Computed values

Within r2SCAN (on a learned potential's structures, which DFT didn't relax again where its forces were small, with any size correction from that potential's own relaxations), PtN2 [Pa-3] (ion: H, by: interstitial, charge: 0, directions: 1) is found to have a migration barrier for interstitial H in a neutral cell along the easiest path of 1.01 eV.